DFT results

Compound; Symmetry; Case; Functional; Average electron effective mass [mₑ]
O2PbTeTi; P4mm, tetragonal; -; WC; 0.58
MgO6Sn5; Pm, monoclinic; external pressure of 2.5 GPa; TPSS; 0.46